Simulation summary

* Cu3AlGa2Te6 [Cm], Cm order with 40% unlike pairs: BEEF-vdW (remark: doubtful: it includes the strain energy of another functional's geometry) relative energy vs. P31m ordering -12.00 meV/atom